First-principles data

molybdenum diselenide (MoSe2), 2D form by PBEsol => ionization potential (IP) 5.4 eV